Computed values

At the r²SCAN level, Re2 Rh3 W1 (space group P2/c) shows an average energy of a set of vacancies of 3.06 eV.

According to r²SCAN, Ba1 Rh1 Sb1 (space group P2$_{1}$3) has an average energy of a set of vacancies of 1.83 eV.

At the r²SCAN level, Ba2 Pd2 Zn1 (space group Immm) shows an average energy of a set of vacancies of 0.78 eV.

According to r²SCAN, Be1 Cu7 Sc4 (space group P-3m1) has an average energy of a set of vacancies of 1.19 eV.